formula	case	method	remark	calculated dopant-induced band-gap change ΔEg between host-derived band edges [eV]
silicon-doped diamond (Fd-3m, 3.12% of C sites substituted, 5.5×10²¹ cm⁻³)	neutral dopants on a regular lattice, r2SCAN cell of the dopant-free crystal, SOC off	HSE06 on r2SCAN geometries	this method missed its lab check	-0.324
GaP:Sn (F-43m, [Sn] = 1.5×10²¹ cm⁻³, 6.25% of the Ga sublattice)	neutral dopants on a regular lattice, r2SCAN cell of the dopant-free crystal, SOC off	HSE06 on r2SCAN geometries	this method missed its lab check	-0.109
β-Ga2O3 (C2/m) with Ta on 8.33% of the Ga sites (3.2×10²¹ cm⁻³)	periodic array of neutral dopants, site beside 6 O, at the undoped r2SCAN lattice, site symmetry m, no spin-orbit coupling	DFT-r2SCAN	the same calculation in HSE06 missed its lab check; dopant states pin the Fermi level, so the carrier count is an estimate	0.204
InGaZnO4:Ti (R3m) at a doping concentration of 4.9×10²⁰ cm⁻³ (4% of Zn replaced)	crystal with separate Ga and Zn layers, neutral dopants in a periodic supercell, undoped r2SCAN lattice parameters, without SOC	TASK on r2SCAN geometries	the same calculation in HSE06 missed its lab check	-0.020
cubic SrTiO3 (Pm-3m) with Ge/(Ge+Ti) = 12.5% (2.1×10²¹ cm⁻³)	neutral dopants on a regular lattice, r2SCAN cell of the dopant-free crystal, SOC off	DFT-r2SCAN	the same calculation in HSE06 missed its lab check	0.032
Bi-doped ZnO (P63mc, 2.78% of Zn sites substituted, 1.2×10²¹ cm⁻³)	neutral dopants on a regular lattice, r2SCAN cell of the dopant-free crystal, SOC off	DFT-r2SCAN	the same calculation in HSE06 missed its lab check	0.360
wurtzite CdS (P63mc) with In on 1.39% of the Cd sites (2.8×10²⁰ cm⁻³)	periodic array of neutral dopants, at the undoped r2SCAN+rVV10 lattice, no spin-orbit coupling	TASK on r2SCAN geometries	the same calculation in HSE06 missed its lab check	-0.069
InGaZnO4:B (R3m) at a doping concentration of 7.7×10²⁰ cm⁻³ (6.25% of In replaced)	Ga and Zn separated into different layers, periodic neutral dopants, undoped r2SCAN lattice parameters, site sym. 3m, w/o SOC	TASK on r2SCAN geometries	the same calculation in HSE06 missed its lab check; another form is close in energy, and other methods may prefer it	-0.030
2H-phase MoS2 (P63/mmc) with 1% Br-for-S substitution (dopant concentration 3.7×10²⁰ cm⁻³)	bulk van der Waals crystal, ordered neutral dopants, lattice fixed at undoped-host r2SCAN+rVV10 values, m (Cs) site, without spin-orbit coupling	LAK on r2SCAN+rVV10 geometries	not checked against measurements; another form is close in energy, and other methods may prefer it; other states lie between the host-like edges	-0.011
Zn2SnO4 (P4122):F_O 3.12%, 1.5×10²¹ cm⁻³	periodic neutral doping, mixed 3 Zn / 1 Sn neighbour shell, cell fixed at the r2SCAN lattice of the undoped host, site symmetry 1, no SOC	TASK on r2SCAN geometries	the same calculation in HSE06 missed its lab check; another form is close in energy, and other methods may prefer it	-0.105
Pb-doped In2O3 (Ia-3, 9.5×10²⁰ cm⁻³, 3.12% of In sites substituted)	neutral impurity under periodic boundary conditions, site surrounded by 6 O, site-symmetry group 2, cell held at the undoped r2SCAN lattice, without spin-orbit coupling	DFT-r2SCAN	not checked against measurements; another form is close in energy, and other methods may prefer it; its carriers are neither clearly free nor bound	-0.245
Zn2SnO4 (P4122):Sb_Zn 6.25%, 1.5×10²¹ cm⁻³	neutral impurity under periodic boundary conditions, site surrounded by 4 O, site-symmetry group 2, cell held at the undoped r2SCAN lattice, without spin-orbit coupling	DFT-r2SCAN	the same calculation in HSE06 missed its lab check	0.638
2H-WSe2 (P63/mmc) with Te on 1% of the Se sites (3.2×10²⁰ cm⁻³)	bulk layered crystal, periodic array of neutral dopants, at the undoped r2SCAN+rVV10 lattice, no spin-orbit coupling	r2SCAN on r2SCAN+rVV10 geometries	the same calculation in HSE06 missed its lab check	-0.008
GaAs (F-43m) with Sn on 3.12% of the As sites (6.9×10²⁰ cm⁻³)	periodic array of neutral dopants, at the undoped r2SCAN lattice, no spin-orbit coupling	DFT-r2SCAN	the same calculation in HSE06 missed its lab check	-0.152
GaAs:Sb (F-43m, [Sb] = 1.4×10²¹ cm⁻³, 6.25% of the As sublattice)	neutral dopants on a regular lattice, r2SCAN cell of the dopant-free crystal, SOC off	TASK on r2SCAN geometries	the same calculation in HSE06 missed its lab check	-0.005
Al-site-doped AlP (F-43m) with 7.6×10²⁰ Si atoms per cm³ (3.12% of that sublattice)	neutral dopants on a regular lattice, r2SCAN cell of the dopant-free crystal, SOC off	LAK on r2SCAN geometries	the same calculation in HSE06 missed its lab check	-0.030